compound	system	method	remark	result
an O vacancy with 2 N in place of 2 O beside it near the interface of amorphous HfO2 on amorphous In3GaZn2O8	0.1 Å into the amorphous HfO2 from interface 1	HISS	one site in one model; the glass itself may hold the carrier; the defect moves or rebonds away from this site; includes a wider rearrangement of the stack; the same calculation in HSE06 missed its lab check	transition level above valence band of amorphous In3GaZn2O8 (+3/0) 2.26 eV
Al on In's site with added H near the interface of amorphous Al2O3 on amorphous In3GaZn2O8	0.1 Å into the amorphous Al2O3 from interface 1	HISS	one site in one model; a metastable level in HSE06; the glass itself may hold the carrier; includes a wider rearrangement of the stack; its depth differs with its charge; the same calculation in HSE06 missed its lab check	transition level above valence band of amorphous In3GaZn2O8 (+2/+1) 0.84 eV